DFT results

| crystal | symmetry | case | theory | DOS near EF (about ±0.2 eV) [states/eV per atom] |
|---|---|---|---|---|
| CoAuAl3 | P3m1 | (11-20) surface, 8.2 Å film | PBE | 0.410 |
| AlRhTh | P-62m | - | r2SCAN | 0.596 |